DFT results

Calculations on an Y<sub>4</sub>CN(110) slab (No. 74) (7.5-Å-thick slab) with PBEsol yield a DOS near E<sub>F</sub> (about ±0.2 eV) of 0.928 states/eV per atom. With PBEsol, we obtain for the (100) surface of Ba3LaO4 (I4/mmm) (8.0 Å film) a DOS near E<sub>F</sub> (about ±0.2 eV) of 0.434 states/eV per atom. With r²SCAN, we obtain for RhMg<sub>2</sub> (No. 189) a DOS near E<sub>F</sub> (about ±0.2 eV) of 0.329 states/eV per atom. Calculations on the (101) surface of Hf5MnRh4 (P4/mmm) (9.4 Å film) with PBEsol (remark: doubtful) yield a DOS near E<sub>F</sub> (about ±0.2 eV) of 0.956 states/eV per atom. Calculations on the (311) surface of L12 PtNi3 (Pm-3m) (5.4 Å film) with HSE06 yield a DOS near E<sub>F</sub> (about ±0.2 eV) of 0.253 states/eV per atom, a spin polarization near the Fermi level of -15.12 % and a largest local magnetic moment (spin contribution) of 1.286 μ_B. Calculations on MnAgO<sub>2</sub> (No. 12) with LDA (remark: not the ground state) yield a DOS near E<sub>F</sub> (about ±0.2 eV) of 0.163 states/eV per atom, a mean Fermi speed of 2.017 10⁵ m/s, a spin polarization near the Fermi level of 7.22 % and a largest local magnetic moment (spin contribution) of 3.527 μ_B. With r²SCAN, we obtain for AgCeSi<sub>2</sub> (No. 63) a DOS near E<sub>F</sub> (about ±0.2 eV) of 1.026 states/eV per atom, a spin polarization near the Fermi level of 64.47 % and a largest local magnetic moment (spin contribution) of 0.719 μ_B. Calculations on a PdRh<sub>5</sub>(110) slab (No. 123) (7.6-Å-thick slab) with vdW-DF yield a DOS near E<sub>F</sub> (about ±0.2 eV) of 1.899 states/eV per atom. With LDA, we obtain for a Zn<sub>6</sub>Ag<sub>3</sub>Au<sub>2</sub>(100) slab (No. 12) (6.2-Å-thick slab) (remark: doubtful) a DOS near E<sub>F</sub> (about ±0.2 eV) of 0.264 states/eV per atom. With rev-vdW-DF2, we obtain for a Ru<sub>3</sub>TaGe<sub>2</sub>(101) slab (No. 123) (11.4-Å-thick slab) a DOS near E<sub>F</sub> (about ±0.2 eV) of 0.536 states/eV per atom. With HSE06, we obtain for a Sn<sub>3</sub>Pt<sub>2</sub>Sc<sub>3</sub>(10-10) slab (No. 189) (6.4-Å-thick slab) a DOS near E<sub>F</sub> (about ±0.2 eV) of 0.465 states/eV per atom. With r²SCAN, we obtain for a (001) film of MgLa3Al (about 11 Å thick ({110} on the underlying tetragonal axes), with Lu for the outermost La) a DOS near E<sub>F</sub> (about ±0.2 eV) of 0.925 states/eV per atom. Calculations on the (110) surface of ε-Ti2N (P42/mnm) (6.9 Å film) with HSE06 yield a DOS near E<sub>F</sub> (about ±0.2 eV) of 0.420 states/eV per atom. Calculations on NbHf<sub>2</sub>C<sub>3</sub> (No. 164) with HSE06 yield a DOS near E<sub>F</sub> (about ±0.2 eV) of 0.205 states/eV per atom. With optB88-vdW, we obtain for a η-Sn<sub>4</sub>Au(001) slab (No. 68) (13.0-Å-thick slab) (remark: doubtful) a DOS near E<sub>F</sub> (about ±0.2 eV) of 0.451 states/eV per atom. With LDA, we obtain for the (010) surface of LaCoC (P21/c) (9.4 Å film) a DOS near E<sub>F</sub> (about ±0.2 eV) of 0.562 states/eV per atom. Calculations on a ReB2-type ruthenium diboride(11-20) slab (8.7-Å-thick slab) with LDA yield a DOS near E<sub>F</sub> (about ±0.2 eV) of 0.313 states/eV per atom. Calculations on a two-dimensional structure of ordered ZrSe<sub>0.5</sub>Te<sub>1.5</sub> (No. 6) (layer number N = 1) with rev-vdW-DF2 yield a DOS near E<sub>F</sub> (about ±0.2 eV) of 0.252 states/eV per atom. With r²SCAN+SOC, we obtain for a ZnCu<sub>2</sub>Au(110) slab (No. 47) (17.4-Å-thick slab) a DOS near E<sub>F</sub> (about ±0.2 eV) of 0.289 states/eV per atom. Calculations on an AlHf<sub>8</sub>(110) slab (No. 139) (13.2-Å-thick slab) with r²SCAN yield a DOS near E<sub>F</sub> (about ±0.2 eV) of 1.509 states/eV per atom. Calculations on a sheet of MnS2 (R-3m) (1 layer) with vdW-DF2 yield a DOS near E<sub>F</sub> (about ±0.2 eV) of 0.319 states/eV per atom, a spin polarization near the Fermi level of -33.88 % and a largest local magnetic moment (spin contribution) of 2.799 μ_B. Calculations on dihafnium nitride (No. 164) with v2-sregTM yield a DOS near E<sub>F</sub> (about ±0.2 eV) of 0.756 states/eV per atom and a mean Fermi speed of 3.165 10⁵ m/s. Calculations on IrGe (No. 62) with HSE06 yield a DOS near E<sub>F</sub> (about ±0.2 eV) of 0.426 states/eV per atom. With LDA, we obtain for the (010) surface of VCr2 (Cmcm) (6.1 Å film) a DOS near E<sub>F</sub> (about ±0.2 eV) of 1.099 states/eV per atom. Calculations on the (101) surface of U3Si (I4/mcm) (4.8 Å film) with PBEsol yield a DOS near E<sub>F</sub> (about ±0.2 eV) of 2.774 states/eV per atom. Calculations on ZrHf<sub>3</sub>N<sub>3</sub> (No. 160) with PBEsol (remark: doubtful: the average over energy may be far from the value at the Fermi level itself, and can even change the other way) yield a DOS near E<sub>F</sub> (about ±0.2 eV) of 0.622 states/eV per atom. Calculations on a slab cut parallel to the (110) plane of AgAuMg<sub>2</sub> (thickness of about 9 Å, with substitution of the outermost Ag by Cd) with PBEsol (remark: doubtful) yield a DOS near E<sub>F</sub> (about ±0.2 eV) of 0.315 states/eV per atom. With PBEsol, we obtain for a slab cut parallel to the (100) plane of Ni<sub>2</sub>Pt<sub>4</sub>Co<sub>3</sub> (thickness ≈ 8 Å, indices referred to the ordered cell, Al substituted for the outermost Pt) a DOS near E<sub>F</sub> (about ±0.2 eV) of 1.156 states/eV per atom, a spin polarization near the Fermi level of -54.32 % and a largest local magnetic moment (spin contribution) of 1.923 μ_B. With PBEsol, we obtain for an Ir<sub>2</sub>Cr(001) slab (No. 63) (4.2-Å-thick slab) a DOS near E<sub>F</sub> (about ±0.2 eV) of 1.321 states/eV per atom. Calculations on a Sc<sub>5</sub>S<sub>2</sub>(001) slab (No. 15) (12.4-Å-thick slab) with PBEsol yield a DOS near E<sub>F</sub> (about ±0.2 eV) of 1.221 states/eV per atom. With HSE06, we obtain for a CuRbTe<sub>3</sub>(001) slab (No. 15) (15.4-Å-thick slab) a DOS near E<sub>F</sub> (about ±0.2 eV) of 0.279 states/eV per atom. Calculations on a GaIn<sub>2</sub>Te<sub>2</sub>Se(100) slab (No. 44) (8.4-Å-thick slab) with MS-PBEl yield a DOS near E<sub>F</sub> (about ±0.2 eV) of 0.416 states/eV per atom.